Calculated properties

Formula & Case & Theory & Remark & Direction-averaged optical permittivity \\
\hline
P42/nmc tetragonal ZrO$_2$ containing 6.25% germanium on the metal sites & epitaxially strained to the (001) plane of the polar phase at -1% biaxial strain, in its own lowest-energy orientation, single Zr$_{30}$Ge$_2$O$_{64}$ SQS & r²SCAN & not checked against measurements & 4.99 \\
tetragonal (P42/nmc) Hf$_{0.5}$Zr$_{0.5}$O$_2$ co-doped with Al on 12.5% and Si on 6.25% of the cation sites, with compensating vacancies on 3.12% of the O sites & cell and ions relaxed to zero stress, single Hf$_{13}$Zr$_{13}$Al$_4$Si$_2$O$_{62}$ SQS cell & HSE & not checked against measurements; the tetragonal cell is distorted, and is tetragonal only on average & 4.20 \\
tetragonal (P42/nmc) ZrO2 with Sr on 9.38% of the cation sites and compensating vacancies on 4.69% of the O sites & stress-free, one quasi-random Zr29Sr3O61 cell & r²SCAN & not checked against measurements; the tetragonal cell is distorted, and is tetragonal only on average; the cell is held, and may deform if free; nearer to cubic than to tetragonal & 4.88 \\
tetragonal (P42/nmc) Hf0.5Zr0.5O2 with Si on 6.25% of the cation sites & clamped to the polar phase's (001) plane at 0% biaxial strain, in its own lowest orientation, one quasi-random Hf15Zr15Si2O64 cell & GGA-PBEsol & not checked against measurements; the tetragonal cell is distorted, and is tetragonal only on average & 5.18 \\
monoclinic (P21/c) Hf0.5Zr0.5O2 with Y on 12.5% of the cation sites and W on 6.25% of the cation sites & stress-free, one quasi-random Hf13Zr13Y4W2O64 cell & GGA-PBEsol & not checked against measurements & 5.20 \\
Hf$_{0.5}$Zr$_{0.5}$O$_2$ with the monoclinic P21/c structure, Be acceptors on 6.25% of the cation sublattice, O-site vacancies (3.12%) providing charge compensation & cell and ions relaxed to zero stress, single Hf$_{15}$Zr$_{15}$Be$_2$O$_{62}$ SQS cell & GGA-PBEsol & not checked against measurements & 4.93 \\
monoclinic (P21/c) Hf$_{0.5}$Zr$_{0.5}$O$_2$ with V on 12.5% of cation sites and N on 6.25% of anion sites & cell and ions relaxed to zero stress, single Hf$_{14}$Zr$_{14}$V$_4$O$_{60}$N$_4$ SQS cell & HSE & not checked against measurements & 4.65 \\
polar orthorhombic (Pca2_1) ZrO$_2$, Al on 3.12% of cation sites, Gd on 3.12% of cation sites, compensating O vacancies on 1.56% of O sites & cell and ions relaxed to zero stress, single Zr$_{30}$AlGdO$_{63}$ SQS cell & r²SCAN & not checked against measurements & 4.91 \\